Calculated properties

Compound & Symmetry & Theory & Result \\
\hline
Bi$_{3}$InS$_{6}$ & P2$_{1}$/m & r2SCAN+rVV10 & average QTAIM charge of Bi 1.33 e; average QTAIM charge of In 1.42 e; average QTAIM charge of S -0.90 e \\
C$_{15}$H$_{17}$BrN$_{2}$O$_{4}$ & P2$_{1}$ & r2SCAN+rVV10 & formation energy per atom -0.3 eV atom⁻¹ \\